First-principles data

compound; symmetry; system; theory; calculated band gap E_g [eV]
PtNiGeSi; Pmm2; at 7.5 GPa; DFT-r2SCAN; 0.00
Bi2O2Se; I4/mmm; under +1.2% shear between [100] and [001]; TASK; 1.40